First-principles data

SOGGA run on PtAgF4 (space group Fmmm), Ir substituting for Pt, 1 in 4 (remark: doubtful: it includes the strain energy of another functional's geometry) finished: substitution energy E_sub = 0.30 eV
HSE06 hybrid DFT run on P2PdW(10-10) (space group P63/mmc), 11.8 Å thick finished: mean density of states in a window of roughly ±0.2 eV centred on EF = 0.280 states/eV per atom
DFT (PBEsol) run on TiV2, (10-10) film, ~13 Å thick finished: lattice parameter a = 4.994 angstrom, cell parameter along the b axis = 7.955 angstrom, average nearest-neighbor distance = 2.507 angstrom, thickness between the outermost atoms = 11.27 angstrom
AM05 run on Pt2Ta5V (space group P-4m2) finished: mean density of states in a window of roughly ±0.4 eV centred on EF = 1.044 states/eV per atom, spin polarization ratio near the Fermi energy = 2.43 %, maximum atom-resolved spin moment = 0.229 Bohr magnetons
BEEF-vdW run on Co3Ta(100) (space group I4/mmm), 5.4 Å thick finished: mean density of states in a window of roughly ±0.2 eV centred on EF = 1.440 states/eV per atom, spin polarization ratio near the Fermi energy = -38.09 %, maximum atom-resolved spin moment = 1.594 Bohr magnetons
PET-OMat-S (machine-learned potential) run on Be2SeTe (space group I-42d), I substituting for Te, 1 in 16 finished: substitution energy E_sub = 0.91 eV
HSE06 hybrid DFT run on Ba3Cu4PbTe8 (space group I4mm) finished: mean density of states in a window of roughly ±0.4 eV centred on EF = 0.181 states/eV per atom
PBEsol+SOC run on Al2TiV (space group P4/mmm) finished: mean density of states in a window of roughly ±0.2 eV centred on EF = 0.744 states/eV per atom
r2SCAN meta-GGA run on rock-salt potassium chloride (space group Fm-3m), O_{Cl}, 25% O doping (remark: doubtful) finished: maximum atom-resolved spin moment = 0.805 Bohr magnetons
DFT (PBEsol) run on Ir3Mg2Zn3 (space group Amm2) finished: elastic-constant Debye temperature TD = 319.5 K
HSE12s+SOC run on AsBiHg(11-20) (space group R3m), 6.0 Å thick finished: computed band-gap energy = 0.36 eV
HSE06 hybrid DFT run on Al3Ca3IrSi2(10-10) (space group P-62m), 11.8 Å thick finished: mean density of states in a window of roughly ±0.2 eV centred on EF = 0.459 states/eV per atom
DFT (PBEsol) run on NpPt(010) (space group Cmcm), 5.1 Å thick finished: surface energy σ = 1.25 J/m2
DFT-LDA run on Br2ClCs3 (space group P-3m1) finished: computed widest DOS gap near the Fermi level EF = 4.111 eV, computed HOMO-LUMO gap = 4.111 eV
HSE06 hybrid DFT run on BaCu2In (space group R-3m), (11-20) surface, 4.5 Å film finished: mean density of states in a window of roughly ±0.2 eV centred on EF = 0.775 states/eV per atom
PET-OMat-S (machine-learned potential) run on F2HgTl2 (space group I4/mmm), neutral Tl_{i}, pure-element reservoirs, 25-atom supercell finished: defect formation enthalpy ΔHf = 0.98 eV